Calculated properties

Compound	Case	Functional	Remark	Result
a 6-atom Cu cluster on Si(111), with one H on each top Si atom	lowest form found, unreacted with the surface	r²SCAN+rVV10	this method missed its lab check; a larger cell may hold a lower, longer shape; rests on an intact structure that is metastable against reacting with the surface	ΔE per atom relative to bulk metal 1.42 eV; mean adsorption energy per atom relative to free atoms (positive = exothermic) 2.72 eV; E_4 + E_2 − EN (adsorbed clusters, N the total number of atoms) 1.94 eV; E_3 + E_3 − EN (adsorbed clusters, N the total number of atoms) 2.32 eV
6-atom tantalum cluster on an unsupported MoS2 monolayer with one out of 16 upper-layer S atoms missing	lowest form found, unreacted with the surface	r²SCAN+rVV10	this method missed its lab check; rests on an intact structure that is metastable against reacting with the surface	ΔE per atom relative to bulk metal 2.16 eV; mean adsorption energy per atom relative to free atoms (positive = exothermic) 6.15 eV
molybdenum cluster (5 atoms) on SiO2 (α-cristobalite, (101) surface, 4.9 Si-CH3 per nm²)	lowest form found, unreacted with the surface	PBEsol	the same calculation in r2SCAN+rVV10 missed its lab check	ΔE per atom relative to bulk metal 3.38 eV; mean adsorption energy per atom relative to free atoms (positive = exothermic) 3.74 eV
Pd_3 on one layer of hexagonal BN (h-BN)	lowest form found, unreacted with the surface	r²SCAN+rVV10	this method missed its lab check; this method wrongly makes the bulk metal magnetic	ΔE per atom relative to bulk metal 2.54 eV